ZnSnSbAs in Cc
functional: r2SCAN+rVV10
shear modulus: 30.9 GPa
Young's modulus E: 78.5 GPa
negative ratio of transverse to axial strain: 0.27
density ρ: 5.67 g/cc
modulus of hydrostatic compression: 56.8 GPa
universal anisotropic index: 0.58

SrPtAuIn in R3m
functional: r²SCAN
formation enthalpy: -0.72 eV atom⁻¹

La₂AgIn in Pmm2
functional: r²SCAN
La 5d electron count per atom (filled states): 2.2
centre of gravity of the occupied La 5d states with respect to the Fermi energy: -1.71 eV
La 4f electron count per atom (filled states): 0.2
centre of gravity of the occupied La 4f states with respect to the Fermi energy: -1.08 eV
Ag 4d electron count per atom (filled states): 9.7
centre of gravity of the occupied Ag 4d states with respect to the Fermi energy: -4.84 eV

Hf₄IrCu in Cmmm
functional: r²SCAN
Hf 5d electron count per atom (filled states): 3.1
centre of gravity of the occupied Hf 5d states with respect to the Fermi energy: -2.01 eV
Ir 5d electron count per atom (filled states): 8.0
centre of gravity of the occupied Ir 5d states with respect to the Fermi energy: -3.43 eV
Cu 3d electron count per atom (filled states): 9.7
centre of gravity of the occupied Cu 3d states with respect to the Fermi energy: -3.51 eV